- V6C2N [P-31m]: DFT (r2SCAN) plasma frequency 3.26 eV, rms Fermi velocity 3.05 ×10⁵ m/s, resistivity times mean free path 14.9 ×10⁻¹⁶ Ω m², lowest plasma frequency 2.86 eV, highest plasma frequency 3.93 eV, resistivity times mean free path along best axis 10.5 ×10⁻¹⁶ Ω m²
- Sr5Ca3Mn4Fe4O24 [Cm]: r²SCAN+U volume 11.0 Å³/atom
- BaAg₂O₃ [Pmmn, No. 59]: DFT (r2SCAN) nearest neighbours (Ag–O) 2.08 Å, nearest neighbours (Ba–O) 2.64 Å
- ScCl₃·6H₂O [P2₁/c, No. 14]: r²SCAN + SOC valence spin splitting 0.00 meV, valence spin splitting coefficient α 0.00 eV Å, conduction spin splitting 0.00 meV, conduction spin splitting coefficient α 0.00 eV Å
- NbRhZn₂ [Pmmn, No. 59]: DFT (r2SCAN) field gradient Vzz (Nb) 6.93 ×10²¹ V/m², field gradient's asymmetry (Nb) 0.64, quadrupole coupling size (Nb) 53.7 MHz, highest NQR line (Nb) 8.63 MHz, field gradient Vzz (Rh) -7.84 ×10²¹ V/m², field gradient's asymmetry (Rh) 0.29
- VP3 [Imm2]: DFT (r2SCAN) permittivity at 633 nm (ε1) 23, permittivity at 633 nm (ε2) 15
- Sn₂SiS₄ [P2₁/m, No. 11]: r²SCAN+rVV10 mean electron mass 0.43 m_e
- BiZrS₂ [C2/c, No. 15]: DFT (r2SCAN) wavelength (dip in reflectance) 510 nm, reflectance (dip in reflectance) 29 %
- Ba2CaPt7B2 [R-3m]: DFT (r2SCAN) energy of formation -0.84 eV/atom
- Ca₄SbTe₃ [Pm3̄m, No. 221]: r²SCAN+rVV10 mean Bader charge (Ca) 1.45 e, mean Bader charge (Sb) -1.52 e, mean Bader charge (Te) -1.43 e
- Y₃Ru₂Sn₃ [C2/m, No. 12]: DFT (r2SCAN) colour CIELAB (L*) 77, colour CIELAB (a*) 0.00, colour CIELAB (b*) 2, colour CIELAB (C*) 2
- InGaPaCl₆ [P3̄1c, No. 163]: r²SCAN+rVV10 distance to the next valence band of its spin 0.00 eV, distance to the valence top of the other spin 1.44 eV
- Na8Sb2Se [Immm]: r²SCAN + SOC valence spin splitting 0.00 meV, valence spin splitting coefficient α 0.00 eV Å, conduction spin splitting 0.00 meV, conduction spin splitting coefficient α 0.00 eV Å
- NiPdTe₆ [R3̄, No. 148]: hybrid DFT (HSE06) computed band gap 0.00 eV
- LaRu₂Si₂ [I4/mmm, No. 139]: DFT (r2SCAN) quadrupole coupling size (Ru) 64.4 MHz, highest NQR line (Ru) 19.3 MHz, field gradient Vzz (Si) 3.15 ×10²¹ V/m², field gradient's asymmetry (Si) 0.00
- CaMg₂Pd₃ [P4/mmm, No. 123]: DFT (r2SCAN) quadrupole coupling size (Mg) 0.241 MHz, highest NQR line (Mg) 0.072 MHz
- CsLuZnS₃ [Cmcm, No. 63]: r²SCAN+rVV10 computed least direct gap 3.09 eV
- Na₂PbNpCl₈ [P2/m, No. 10]: r²SCAN+U magnetisation 0.098 T
- Ca₃SiO₄Cl₂ [P2₁/c, No. 14]: DFT (r2SCAN) mean Bader basin volume (Ca) 12.8 Å³, mean Bader basin volume (Si) 2.8 Å³, mean Bader basin volume (O) 15.9 Å³, mean Bader basin volume (Cl) 29.8 Å³
- KTl₂BiBr₆ [R3, No. 146]: r²SCAN+rVV10 mean electron mass 1.60 m_e
- C₇H₇CuINO [P2₁2₁2₁, No. 19]: r²SCAN+rVV10 gap slope with pressure -183 meV/GPa, computed gap slope with log volume 2.24 eV, computed least direct gap slope with log volume 2.24 eV, hydrostatic bulk modulus 12.3 GPa
- CaIr₃Si₂ [P6/mmm, No. 191]: DFT (r2SCAN) nearest neighbours (Ir–Si) 2.42 Å, nearest neighbours (Ca–Si) 3.23 Å
- C₁₅H₁₂Cl₂N₂O₃ [Cc, No. 9]: r²SCAN+rVV10 electrons per atom (filled shells, N 2p) 3.3, band centre from the valence band top (filled shells, N 2p) -5.49 eV, electrons per atom (filled shells, Cl 3p) 5.1, band centre from the valence band top (filled shells, Cl 3p) -3.36 eV
- Y₄CuPSe₂ [P2/m, No. 10]: DFT (r2SCAN) interband ε2 (0.5 eV) 46, interband ε2 (0.75 eV) 33, interband ε2 (1 eV) 20, interband ε2 (1.25 eV) 11, interband ε2 (1.5 eV) 8.5, interband ε2 (2 eV) 4.5